{"compound": "trigonal Zr₄Sb₂AsP", "space_group": "P3̄m1, No. 164", "system": "(112̄0)-oriented surface, thickness t = 3.8 Å", "method": "DFT-HSE06", "remark": "doubtful: it includes the strain energy of another functional's geometry", "surface formation energy [J/m2]": 1.17}
{"compound": "monoclinic BaCaZn", "space_group": "C2/m, No. 12", "system": "(010)-oriented surface, thickness t = 6.7 Å", "method": "DFT (LDA)", "remark": "doubtful: it includes the strain energy of another functional's geometry", "surface formation energy [J/m2]": 0.80}
{"compound": "tetragonal CrGeO₄", "space_group": "I4₁md, No. 109", "system": "(110)-oriented surface, thickness t = 8.8 Å", "method": "DFT (LDA)", "remark": "doubtful: it includes the strain energy of another functional's geometry", "surface formation energy [J/m2]": 1.55}
{"compound": "hexagonal CuSe₂", "space_group": "P6₃/mmc, No. 194", "system": "(101̄0)-oriented surface, thickness t = 9.8 Å", "method": "DFT-r2SCAN", "surface formation energy [J/m2]": 0.21}
{"compound": "rhombohedral SrMg₂Cu₂Sn₂", "space_group": "R3̄m, No. 166", "system": "(101̄1)-oriented surface, thickness t = 11.5 Å", "method": "DFT-r2SCAN", "surface formation energy [J/m2]": 1.21}
{"compound": "orthorhombic Nb₂CN", "space_group": "Cmc2₁, No. 36", "system": "(110)-oriented surface, thickness t = 4.1 Å", "method": "r²SCAN+SOC", "remark": "doubtful: it includes the strain energy of another functional's geometry", "surface formation energy [J/m2]": 2.50}
{"compound": "RbKAuAs", "space_group": "Ama2", "system": "(110) surface, 4.9 Å film", "method": "DFT-r2SCAN", "remark": "doubtful: it includes the strain energy of another functional's geometry", "surface formation energy [J/m2]": 0.43}
{"compound": "monoclinic ZrTaW₂C₄", "space_group": "P2₁/m, No. 11", "system": "(100)-oriented surface, thickness t = 11.9 Å", "method": "SevenNet-0 (machine-learned potential)", "surface formation energy [J/m2]": 2.83}
{"compound": "Ni2AuIn4", "space_group": "R-3m", "system": "(10-11) surface, 3.6 Å film", "method": "DFT-HSE06", "remark": "doubtful: it includes the strain energy of another functional's geometry", "surface formation energy [J/m2]": 0.78}
{"compound": "anti-PbCl2-type Rb₂Te", "system": "(010)-oriented surface, thickness t = 5.5 Å", "method": "vdW-DF3-opt2", "remark": "doubtful: it includes the strain energy of another functional's geometry", "surface formation energy [J/m2]": 0.22}
{"compound": "Ti2Si", "space_group": "P63/mmc", "system": "(11-20) surface, 8.8 Å film", "method": "DFT (LDA)", "remark": "doubtful: it includes the strain energy of another functional's geometry", "surface formation energy [J/m2]": 2.20}
{"compound": "orthorhombic YPtAl", "space_group": "Pnma, No. 62", "system": "(010)-oriented surface, thickness t = 6.6 Å", "method": "DFT-PBEsol", "surface formation energy [J/m2]": 1.64}
{"compound": "Ba2Ca7", "space_group": "P-31m", "system": "(10-11) surface, 10.1 Å film", "method": "DFT-r2SCAN", "surface formation energy [J/m2]": 0.48}
{"compound": "orthorhombic BaAgSi", "space_group": "Immm, No. 71", "system": "(100)-oriented surface, thickness t = 8.9 Å", "method": "PET-OMat-S (machine-learned potential)", "surface formation energy [J/m2]": 0.63}
{"compound": "tetragonal Lu₂Cu₂In", "space_group": "P4/mbm, No. 127", "system": "(101)-oriented surface, thickness t = 9.8 Å", "method": "BEEF-vdW", "remark": "doubtful: it includes the strain energy of another functional's geometry", "surface formation energy [J/m2]": 1.30}
{"compound": "monoclinic CoNi₂", "space_group": "C2/c, No. 15", "system": "(010)-oriented surface, thickness t = 11.0 Å", "method": "DFT-HSE06", "remark": "doubtful: it includes the strain energy of another functional's geometry", "surface formation energy [J/m2]": 1.71}
{"compound": "tetragonal LaAuZn₂Ge", "space_group": "I4mm, No. 107", "system": "(100)-oriented surface, thickness t = 8.5 Å", "method": "DFT-PBEsol", "surface formation energy [J/m2]": 1.23}
{"compound": "HfCoSi2", "space_group": "Cmcm", "system": "(001) surface, 5.8 Å film", "method": "HSEsol", "remark": "doubtful: it includes the strain energy of another functional's geometry", "surface formation energy [J/m2]": 2.03}
{"compound": "trigonal RbMgCrBr₆", "space_group": "P312, No. 149", "system": "(112̄0)-oriented surface, thickness t = 13.3 Å", "method": "optPBE-vdW", "remark": "doubtful: it includes the strain energy of another functional's geometry", "surface formation energy [J/m2]": 0.29}
{"compound": "triclinic Ti₅Mo", "space_group": "P1̄, No. 2", "system": "(001)-oriented surface, thickness t = 13.2 Å", "method": "r²SCAN+SOC", "surface formation energy [J/m2]": 1.97}
{"compound": "tetragonal Cs₂MgI₄", "space_group": "I4/mmm, No. 139", "system": "(100)-oriented surface, thickness t = 14.5 Å", "method": "DFT-PBEsol", "surface formation energy [J/m2]": 0.13}
{"compound": "Ga2Ge2O7", "space_group": "C2/m", "system": "(010) surface, 8.5 Å film", "method": "SevenNet-0 (machine-learned potential)", "surface formation energy [J/m2]": 0.68}
{"compound": "orthorhombic PbSbO₂I", "space_group": "Cmcm, No. 63", "system": "(100)-oriented surface, thickness t = 8.6 Å", "method": "DFT-PBEsol", "surface formation energy [J/m2]": 0.51}
{"compound": "rhombohedral NaHgF₃", "space_group": "R3c, No. 161", "system": "(112̄0)-oriented surface, thickness t = 11.7 Å", "method": "PET-MAD-S 1.6 (machine-learned potential)", "surface formation energy [J/m2]": 0.34}
{"compound": "MgCd4Se2Te3", "space_group": "Cm", "system": "(010) surface, 4.5 Å film", "method": "DFT-PBEsol", "surface formation energy [J/m2]": 0.26}
{"compound": "Sc4BBi2", "space_group": "I4/mmm", "system": "(001) surface, 22.4 Å film", "method": "DFT-PBEsol", "surface formation energy [J/m2]": 0.57}
{"compound": "Cu3Au-type TaIr₃", "system": "(311)-oriented surface, thickness t = 7.0 Å", "method": "r²SCAN+SOC", "surface formation energy [J/m2]": 3.57}
{"compound": "Sn3Ge5C2", "space_group": "Imm2", "system": "(100) surface, 7.7 Å film", "method": "MS-B86bl", "remark": "doubtful: it includes the strain energy of another functional's geometry", "surface formation energy [J/m2]": 0.57}
{"compound": "orthorhombic V₅Ge", "space_group": "Cmmm, No. 65", "system": "(100)-oriented surface, thickness t = 8.2 Å", "method": "r²SCAN+D3(BJ)-ATM+SOC", "surface formation energy [J/m2]": 2.81}
{"compound": "orthorhombic Zn₅Se₂Te₃", "space_group": "Imm2, No. 44", "system": "(100)-oriented surface, thickness t = 8.3 Å", "method": "DFT (LDA)", "remark": "doubtful: it includes the strain energy of another functional's geometry", "surface formation energy [J/m2]": 0.49}
{"compound": "Cd2SnSiAs4", "space_group": "I-4", "system": "(100) surface, 14.9 Å film", "method": "DFT-r2SCAN", "surface formation energy [J/m2]": 0.73}
{"compound": "trigonal BaZnOS", "space_group": "P3m1, No. 156", "system": "(112̄0)-oriented surface, thickness t = 6.0 Å", "method": "DFT-PBEsol", "surface formation energy [J/m2]": 0.51}